AgAsOF4 [P21/c] by DFT-r2SCAN -> O 2p orbital occupancy per atom 4.9, occupied O 2p band center relative to the valence band maximum -3.79 eV, F 2p orbital occupancy per atom 5.6, occupied F 2p band center relative to the valence band maximum -4.59 eV
orthorhombic SnGaMgSc [Pmmm] by DFT-r2SCAN -> bulk modulus B0 67 GPa
Pd2P [Fm-3m] by DFT-r2SCAN -> enthalpy of formation -0.4 eV per atom
ScCoB [Pnma] by DFT-r2SCAN -> Sc 3d orbital occupancy per atom 1.8, centre of gravity of the occupied Sc 3d states with respect to the Fermi energy -2.18 eV, Co 3d orbital occupancy per atom 7.9, centre of gravity of the occupied Co 3d states with respect to the Fermi energy -1.87 eV, B 2p orbital occupancy per atom 2.7, centre of gravity of the occupied B 2p states with respect to the Fermi energy -3.05 eV
monoclinic Zn7AuAg2 [Cm] by DFT-r2SCAN -> worst-axis resistivity scaling figure of merit ρ0 × λ 12.1 ×10⁻¹⁶ Ω m²
tetragonal CoHf4Ge [I422] by DFT-r2SCAN -> magnetic moment per atom 0.0 μB per atom
monoclinic C3H4EuN4O3 [P21/c], 151Eu Mössbauer spectrum by r²SCAN+rVV10 -> Eu IS vs. EuF3 -14.0 mm/s, Eu Mössbauer quadrupole coupling constant e²qQ -11.84 mm/s, Vzz at the Eu nucleus -9.42 ×10²¹ V/m², asymmetry parameter η of the Eu EFG tensor 0.82
La2PtCuGe2 [P-6m2] by DFT-r2SCAN -> unscreened Drude plasma energy 3.04 eV, lowest principal unscreened plasma frequency 0.92 eV, energy of the lowest plasmon mode 13.41 eV, plasmonic figure of merit −ε′/ε″ at 633 nm 0.42, solar-weighted absorptance of an optically thick sample 47 %, luminous transmittance of a 10 nm thick film 49 %
tetragonal Pt3IrCa2Ge4 [P-4m2] by DFT-r2SCAN -> optical dielectric constant (real part, 633 nm) -6.0, imaginary permittivity ε″ at 633 nm 16
rhombohedral Pd4MnMg2Sb [R-3m] by DFT-r2SCAN -> C11 190 GPa, C12 87.1 GPa, C13 82.0 GPa, C33 193 GPa, C44 34.3 GPa, C14 -24.5 GPa
orthorhombic La4SiO8 [Pnma] by DFT-r2SCAN -> La 5d orbital occupancy per atom 1.1, occupied La 5d band center relative to the valence band maximum -1.97 eV, La 4f orbital occupancy per atom 0.2, occupied La 4f band center relative to the valence band maximum -1.08 eV, Si 3p orbital occupancy per atom 0.9, occupied Si 3p band center relative to the valence band maximum -3.85 eV
orthorhombic GaCu2Y2 [Immm] by DFT-r2SCAN -> cell volume per atom 20 Å^3/atom
trigonal NpKCsCl6 [P-31c] by r²SCAN+rVV10 -> Np–Cl nearest-neighbor distance 2.61 Å, K–Cl nearest-neighbor distance 3.16 Å, Cs–Cl nearest-neighbor distance 3.49 Å
orthorhombic AlZr2Si3 [Amm2] by DFT-r2SCAN -> Si–Si nearest-neighbor distance 2.46 Å, Al–Si nearest-neighbor distance 2.65 Å, Zr–Si nearest-neighbor distance 2.72 Å
rhombohedral MgRb4F6 [R-3c] by DFT-r2SCAN -> dE_g/dP 146 meV/GPa, calculated volume deformation potential of the band gap aV -4.52 eV, calculated change in the smallest direct energy gap per unit volumetric strain -4.52 eV, K 30.9 GPa
triclinic C7H20ClO2PSi2 [P-1] by r²SCAN + spin-orbit coupling -> valence-band spin splitting Δv 0.00 meV, coefficient α of the SOC-induced valence-band spin splitting 0.00 eV Å, energy separation of the spin-split conduction bands 0.00 meV, spin-splitting parameter α of the conduction band 0.00 eV Å
cubic RuCoP [F-43m] by DFT-HSE06 -> calculated energy gap 0.0 eV
tetragonal CaTiO3 [I4/mcm] by DFT-r2SCAN -> electron effective mass for density of states calculations 4.8 m_e, effective conduction band density of states (300 K) 2.6e+20 per cm³, energy separation to the next conduction band 0.00 eV, valence-band hole effective mass 2.1 m_e, mdh* 7.6 m_e, Nv at 300 K 5.3e+20 per cm³
monoclinic V7Te12 [C2/m] by r²SCAN+rVV10 -> PDOS(EF) of vanadium 3d orbitals per eV per atom of V 0.44, PDOS(EF) of tellurium 5s orbitals per eV per atom of Te 0.005, PDOS(EF) of tellurium 5p orbitals per eV per atom of Te 0.12
LaCoGa [C2/m] by DFT-r2SCAN -> magnetic moment per atom 0.0 μB per atom
monoclinic MoTi2S4 [C2/m] by DFT-r2SCAN -> Ti–S nearest-neighbor distance 2.40 Å, Mo–S nearest-neighbor distance 2.45 Å
monoclinic Bi2SnMg8 [C2/m] by DFT-r2SCAN -> colour parameter L* 86, CIE 1976 a* coordinate 0.00, b* coordinate in CIELAB colour space -2, C*ab 2
tetragonal TiLi2K4Ge4O13 [P4nc] by DFT-HSE06 -> calculated energy gap 5.5 eV
hexagonal CuNi6Fe [P-6m2] by DFT-r2SCAN -> Im ε_inter at ħω = 0.5 eV 56, Im ε_inter at ħω = 0.75 eV 45, Im ε_inter at ħω = 1 eV 33, Im ε_inter at ħω = 1.25 eV 31, Im ε_inter at ħω = 1.5 eV 33, Im ε_inter at ħω = 2 eV 25
monoclinic TaSc5N6 [C2/m] by DFT-HSE06 -> calculated energy gap 0.0 eV
orthorhombic CuPt3Sr4 [Pmm2] by DFT-r2SCAN -> enthalpy of formation -0.7 eV per atom
rhombohedral Co10Mn4CrSi5 [R-3m] by DFT-r2SCAN -> enthalpy of formation -0.5 eV per atom
orthorhombic FeBiY2O7 [Imma] by r²SCAN+U -> dE_g/dP 13.3 meV/GPa, calculated volume deformation potential of the band gap aV -2.27 eV, calculated change in the smallest direct energy gap per unit volumetric strain -2.75 eV, volume dependence of the magnetic moment, ∂ln m/∂ln V 0.02, K 171 GPa
tetragonal VAg2Se4 [P-42m] by r²SCAN+rVV10 -> C11 58.9 GPa, C12 9.4 GPa, C13 11.5 GPa, C33 29.0 GPa, C44 3.1 GPa, C66 2.1 GPa
rhombohedral Mg3LaP3 [R-3] by DFT-r2SCAN -> absolute value of the nuclear quadrupole coupling constant of magnesium 3.64 MHz, highest ν_NQR(Mg) 1.05 MHz, Vzz at the P nucleus -1.40 ×10²¹ V/m², asymmetry parameter η of the P EFG tensor 0.99
PbCrOsO6 [P312] by r²SCAN shifted to the HSE06 gap -> calculated absorption edge offset above Eg 0.02 eV, direct optical absorption onset E_onset at 10 μm⁻¹ 0.97 eV, linear absorption coefficient (direct transitions, 589 nm) 20 per μm, η_max of an ideal 0.5 μm thick solar cell (direct transitions only) 23.6 %
cubic ZnAuMgLa [F-43m] by DFT-r2SCAN -> cell volume per atom 22 Å^3/atom